Computed values

With r2SCAN+rVV10, we obtain for a single Cr adatom on clean NiSi(010) (Pnma setting with b as the shortest axis) (remark: the adatom is metastable, as it's lower once it enters or rearranges the surface; the thin slab distorts; the surface is metastable, as it has a lower form) a d_min(adatom–Si) at the lowest-energy adsorption site of 2.43 Å, a zad − z_top(clean) at the lowest-energy site of 0.84 Å, a q_Bader at the most stable adsorption site of 0.72 e and an absolute value of the Hirshfeld-projected spin moment on the adatom, most stable site of 3.64 μB.